Computed values

rhombohedral Bi2AuTe5 (R-3m, #166); r2SCAN+rVV10; density 8.50 g/cm³; energy above competing phases 80 meV/atom; cohesive energy 2.79 eV/atom; states at Fermi level 0.55 per eV per atom
orthorhombic Bi2Mo3O12 (Pba2, #32); r2SCAN; density 4.99 g/cm³; energy above competing phases 11 meV/atom; cohesive energy 5.17 eV/atom; vs observed: Bi2Mo3O12 (monoclinic, P21/c): density 5.95 g/cm³ (298 K)
cubic Ti4O5 (Im-3m, #229); r2SCAN; density 4.92 g/cm³; cohesive energy 6.60 eV/atom; states at Fermi level 0.238 per eV per atom
rhombohedral Cs3Sc2H9 (R-3c, #167); r2SCAN; density 3.04 g/cm³; energy above competing phases 71 meV/atom; cohesive energy 2.61 eV/atom